DFT results

| crystal | case | theory | remark | ⁶⁷Zn quadrupolar coupling constant C_Q [MHz] | electric field gradient asymmetry parameter |
|---|---|---|---|---|---|
| amorphous InGaZnO4 | Zn atom (with a share of the trapped electrons; neighbours O at 1.99, 2.00 and 2.02 Å; nearest metal Ga at 2.44 Å; 1.86 Å from the defect) at an O vacancy holding one H (charge -1; as H on metal; the missing O was bonded to 3 In and 1 Ga; nearest metals Ga at 1.5 Å, Zn at 1.9 Å, Ga at 2.2 Å, Zn at 3.2 Å and Ga at 3.3 Å) | LAK on r²SCAN geometries | such values missed their lab check; a learned potential made the glass; metals trap two of the electrons, and in HSE06 such forms are almost never as stable as charge +1 | -19.1 | 0.46 |